Simulation summary

[r2SCAN meta-GGA] NbTaP2 [Imm2, no. 44]: formation energy per atom = -1.1 eV per atom
[r2SCAN+U+rVV10] MnAg2BaBr8 [P-1, no. 2]: formation energy per atom = -1.0 eV per atom
[r2SCAN+rVV10] ZnAg2GeTe4 [I-42m, no. 121]: formation energy per atom = -0.2 eV per atom
[r2SCAN meta-GGA] Pt3Ir3V2 [Pm, no. 6]: formation energy per atom = -0.5 eV per atom
[r2SCAN meta-GGA] Co2Nb4N [Fd-3m, no. 227]: formation energy per atom = -0.5 eV per atom
[r2SCAN meta-GGA] Sr2YPd9 [R-3m]: formation energy per atom = -0.6 eV per atom
[r2SCAN meta-GGA] ZnRaP2O7 [P-1, no. 2]: formation energy per atom = -2.6 eV per atom
[r2SCAN meta-GGA] Co4TaSc3 [P4/mmm, no. 123]: formation energy per atom = -0.3 eV per atom
[r2SCAN meta-GGA] Ag4MgY5 [P4/mmm, no. 123]: formation energy per atom = -0.3 eV per atom
[r2SCAN meta-GGA] Zn3AuY4 [P4/mmm, no. 123]: formation energy per atom = -0.5 eV per atom
[r2SCAN meta-GGA] V4GeAsN2 [P-6m2, no. 187]: formation energy per atom = -0.8 eV per atom
[r2SCAN meta-GGA] Sc2PtSi2 [C2/m]: formation energy per atom = -1.1 eV per atom
[r2SCAN meta-GGA] AlV3Ta2 [R-3m, no. 166]: formation energy per atom = -0.2 eV per atom
[r2SCAN+U] BaCoAs2O8 [R-3, no. 148]: formation energy per atom = -1.7 eV per atom
[r2SCAN+rVV10] SnCa2Se3 [Immm, no. 71]: formation energy per atom = -1.7 eV per atom
[r2SCAN meta-GGA] Ir4RhCo3 [Pmma, no. 51]: formation energy per atom = 0.1 eV per atom
[r2SCAN meta-GGA] VMnCuS4 [Imma, no. 74]: formation energy per atom = -0.9 eV per atom
[r2SCAN meta-GGA] Zr2Pd2Ag2InAl [P-4m2]: formation energy per atom = -0.5 eV per atom
[r2SCAN meta-GGA] Au2RhHf [Cmcm, no. 63]: formation energy per atom = -0.6 eV per atom
[r2SCAN meta-GGA] ZnPd5 [P-62m, no. 189]: formation energy per atom = -0.2 eV per atom
[r2SCAN meta-GGA] Ti2NbAlC [P4/mmm]: formation energy per atom = -0.5 eV per atom
[r2SCAN meta-GGA] GaZnHfMg [Pmmm, no. 47]: formation energy per atom = -0.3 eV per atom
[r2SCAN meta-GGA] MnSi2 [P4/mmm]: formation energy per atom = -0.2 eV per atom
[r2SCAN meta-GGA] Ca4Pt3Ag [R-3m]: formation energy per atom = -0.8 eV per atom